Calculated properties

formula & symmetry & system & functional & result \\
\hline
anatase (TiO2) & - & biaxially strained by +3% in the (100) plane, cell otherwise fixed & PET-OMAD-S (machine-learned potential) & elastic strain energy 23.82 meV per atom; average of the two in-plane principal stresses (tension taken as positive) 10.37 GPa \\
orthorhombic TaNbP2 & #44 & +1.5% [010] uniaxial strain & PBEsol & elastic strain energy 2.861 meV per atom; uniaxial stress (+ tensile, − compressive) 3.757 GPa \\